formula & space group & case & method & remark & ionization energy [eV] \\
\hline
CsTiO6I & P312 & (11-20) surface, 10.4 Å film & HSE06 & - & 8.52 \\
Ba2OHI & - & (100)-oriented film, thickness t ≈ 12 Å (ordered-cell indices), Pb substitution at the outermost Ba sites & PBEsol & - & 4.65 \\
HgAsP & R3m & (11-20) surface, 10.2-Å-thick slab & mTASK & - & 4.59 \\
CaCuSb & P63/mmc & (11-20) surface, 8.8 Å film & r²SCAN+SOC & - & 4.02 \\
BiSbTe3 & Pmn2_1 & nanosheet, thickness of 2 layers & vdW-DF-cx & - & 4.94 \\
RbNaTlBi & - & (11-20)-oriented film, thickness t ≈ 11 Å (ordered-cell indices), In substitution at the outermost Na sites & LDA & - & 3.68 \\
WMoS2Te2 & P2/m & nanosheet, 1-layer & rVV10 & doubtful & 4.48 \\
NaCd4As3 & R-3m & (11-20) surface, 4.4-Å-thick slab & SOGGA & - & 4.41 \\
Ba3Cu2O5 & Immm & (010) surface, 4.0-Å-thick slab & PBEsol & - & 3.25 \\
SrHN & Cmcm & (001) surface, 8.1-Å-thick slab & r²SCAN & - & 2.65 \\
Cd3Zn2Se2Te3 & Imm2 & (100) surface, 4.3 Å film & HSE12s & - & 5.79 \\
SiGe & Fmmm & (100) surface, 13.7 Å film, hydrogen-capped & BEEF-vdW & - & 4.75 \\